DFT results

CoNiSi2 (Pmc21), (010) surface, 17.5 Å film
functional: DFT (LDA)
remark: doubtful: it includes the strain energy of another functional's geometry
surface formation energy: 3.43 J m-2

RuPdNiSi6 (I4mm), (100) surface, 3.9 Å film
functional: DFT-PBE
surface formation energy: 1.12 J m-2

Ba<sub>3</sub>In<sub>2</sub>O<sub>6</sub>(101) surface (I4/mmm, no. 139), film thickness 4.1 Å
functional: vdW-DF2
remark: doubtful: it includes the strain energy of another functional's geometry
surface formation energy: 0.71 J m-2

AlGaMgO<sub>4</sub>(11-20) surface (R3m, no. 160), film thickness 7.9 Å
functional: DFT (LDA)
remark: doubtful: it includes the strain energy of another functional's geometry
surface formation energy: 1.33 J m-2

SnGeO<sub>4</sub>(010) surface (Cmmm, no. 65), film thickness 9.8 Å
functional: SevenNet-0 (machine-learned potential)
surface formation energy: 0.98 J m-2

WMo<sub>2</sub>Si<sub>6</sub>(001) surface (C222, no. 21), film thickness 6.6 Å
functional: DFT-PBE
remark: doubtful: it includes the strain energy of another functional's geometry
surface formation energy: 2.01 J m-2

Fe<sub>2</sub>CoNi(110) surface (Pmmm, no. 47), film thickness 4.0 Å
functional: DFT-r2SCAN
remark: doubtful: it includes the strain energy of another functional's geometry
surface formation energy: 2.11 J m-2

KAgBr<sub>2</sub>(10-10) surface (P-3m1, no. 164), film thickness 7.3 Å
functional: PBE+D3
remark: doubtful: it includes the strain energy of another functional's geometry
surface formation energy: 0.24 J m-2